* rhombohedral In$_{2}$GaAs$_{3}$ (space group R3), Si-for-Ga substitution (site 1 of 2), substitution level 1/4: vdW-DF3-opt1 (remark: doubtful: it includes the strain energy of another functional's geometry) energy of substitution 1.1 eV
* monoclinic Pb$_{4}$Sn$_{3}$Se$_{2}$Te$_{5}$ (space group Cm), neutral vacancy on the Te sublattice (site 3 of 5), 42-atom simulation cell, with respect to the elemental phases: PET-OMat-S (machine-learned potential) ΔE$_{f}$ 1.9 eV
* monoclinic TaSn$_{2}$SSe$_{5}$ (space group Cm), neutral F interstitial, 27-atom simulation cell, with respect to the elemental phases: r2SCAN+D3(BJ) ΔE$_{f}$ -1.7 eV
* trigonal ZrTiNb$_{2}$N$_{4}$ (space group P3m1): vdW-DF3-opt1 near-Fermi-level density of states (DOS, window half-width ≈ 0.4 eV) 0.340 states/eV per atom
* monoclinic CdInGaO$_{4}$ (space group Cm), neutral vacancy on the O sublattice (next to 1 Cd, 1 Ga and 2 In), 28-atom simulation cell, with respect to the elemental phases: vdW-DF-cx (remark: doubtful: it includes the strain energy of another functional's geometry) ΔE$_{f}$ 3.2 eV
* orthorhombic GeSi$_{6}$C (space group Pmm2), neutral vacancy on the C sublattice, 32-atom simulation cell, with respect to the elemental phases: PBEsol ΔE$_{f}$ 0.4 eV
* hexagonal V$_{2}$W (space group P6$_{3}$/mmc): HSE12 near-Fermi-level density of states (DOS, window half-width ≈ 0.4 eV) 0.354 states/eV per atom
* CoNiW2P4 (space group P-3m1), neutral Ni vacancy, 32-atom cell, from the pure elements: HSE06 (remark: doubtful: it includes the strain energy of another functional's geometry) ΔE$_{f}$ 1.4 eV
* NbRhCoGa (space group F-43m), (110) surface, 10.7 Å film: PET-OMat-S (machine-learned potential) surface energy γ 1.7 J/m2
* tetragonal Pt$_{4}$NiAg (space group P4/mmm), (101) surface plane, t$_{film}$ = 8.0 Å: PBEsol surface energy γ 2.1 J/m2
* hexagonal Y$_{2}$Co$_{12}$P$_{7}$ (space group P$\bar{6}$), Ta-for-Y substitution (15-fold site), substitution level 1/4: r2SCAN (remark: doubtful: the cells may differ in a second way, such as a distortion that only some of them made, so their differences needn't come from the stated change) total spin moment m$_{s}$ of the cell 16.05 μB
* tetragonal NiCu$_{2}$Si (space group I$\bar{4}$m2): PBEsol E$_{f}$ -0.2 eV per atom